## Rh4P4Se3S in R3
BEEF-vdW results
mean electron mass: 0.52 electron masses

## MgSnN2 in I-42d
TPSS results
mean electron mass: 0.13 electron masses

## La3AgO6 in P2/m
r2SCAN+D3(BJ)-ATM results
remark: doubtful
mean electron mass: 1.49 electron masses

## tetragonal AgLiCs$_{2}$Br$_{4}$ in P4mm, no. 99
r²SCAN results
mean electron mass: 0.35 electron masses

## monoclinic ZrHf$_{4}$Se$_{10}$ in C2/m, no. 12
TM results
remark: doubtful
mean electron mass: 0.48 electron masses

## rhombohedral Bi$_{2}$S$_{2}$Te in R$\bar{3}$m, no. 166
rVV10 results
remark: doubtful
mean electron mass: 0.15 electron masses

## CaLaAgTe3 in P21/m
WC results
mean electron mass: 0.41 electron masses

## Mg2Cd4S4TeSe in Cm
r²SCAN results
mean electron mass: 0.18 electron masses

## monoclinic VTeI in P2$_{1}$/m, no. 11
MVS results
remark: doubtful
mean electron mass: 1.67 electron masses

## SnPt2S6 in C2/m
MGGAC results
mean electron mass: 0.68 electron masses

## trigonal hafnium molybdate in P$\bar{3}$m1, no. 164
HSE06 results
mean electron mass: 0.87 electron masses

## trigonal InAl$_{5}$As$_{6}$ in P31m, no. 157
TASK results
mean electron mass: 0.38 electron masses

## Cs2Te3 in Cmc21
PBEsol results
mean electron mass: 0.58 electron masses

## Ti3Br2Cl4 in P1
LDA results
remark: doubtful
mean electron mass: 1.08 electron masses

## monoclinic SnZrHf$_{2}$S$_{8}$ in C2/m, no. 12, atomically thin sheet, 2 layers
HSE12 results
mean electron mass: 0.36 electron masses

## Tl₂MgSiTe₃Se in No. 8
TASK results
mean electron mass: 0.41 electron masses

## triclinic PbSnLi$_{4}$I$_{8}$ in P$\bar{1}$, no. 2
N12 results
mean electron mass: 0.29 electron masses

## monoclinic Ga$_{4}$Se$_{3}$Te$_{3}$ in Cm, no. 8
PBEsol results
mean electron mass: 0.14 electron masses

## orthorhombic Zn$_{6}$HgMgS$_{4}$Se$_{4}$ in Fmm2, no. 42
PBEsol results
mean electron mass: 0.12 electron masses

## tetragonal NbK$_{2}$FrO$_{4}$ in I$\bar{4}$2m, no. 121
PBEsol results
mean electron mass: 0.51 electron masses

## rhombohedral BiSbSeTe$_{2}$ in R3m, no. 160, atomically thin sheet, 1 layer
PBEsol+D3(BJ) results
mean electron mass: 0.09 electron masses

## orthorhombic MgCs$_{2}$BrCl$_{3}$ in Immm, no. 71
PBEsol results
mean electron mass: 0.38 electron masses

## Cs2Tl3Cl5 in C2/m
optB88-vdW results
mean electron mass: 0.89 electron masses

## orthorhombic GeSbTe in Pnna, no. 52, atomically thin sheet, 2 layers
rev-vdW-DF2 results
mean electron mass: 0.33 electron masses